Simulation summary

With r²SCAN on HSE06 geometries, we obtain for Al on Ga's site next to Zn on Ga's site in InGaZnO4 (P2/m) (Ga and Zn ordered in rows, charge 0, spin 1/2, about Cs symmetry, nucleus: Ga with 5 O at 1.88 to 2.19 Å, 4.06 Å from the atom with the most spin, mean of 2 alike) a quadrupole coupling eQVzz/h of ⁶⁹Ga of 11.1 MHz and a net spin on the atom (in its Voronoi cell) of 0.000 electrons. Calculations on the reaction Si-O + HF → Si-F + H-O of one molecule with one Si-O bond in amorphous SiO2 of ordinary density, built by bond switching (at one 1.61 Å bond picked as typical, with the attacked Si bonded to 4 O, and the leaving O to 2 Si at an angle of 141° to the bond) with transition-state theory on r²SCAN+rVV10 (remark: not checked against measurements; the glass is a bond-switching model; may be several orders of magnitude too high; the highest of 2 saddles; no tunnelling or back reaction) yield a log10 of the rate constant in s⁻¹ (once the molecule is beside the bond, 25 °C) of -12.4 and a log10 of the rate per bond in s⁻¹ (in equilibrium with the gas at 1 bar, 25 °C) of -14.1.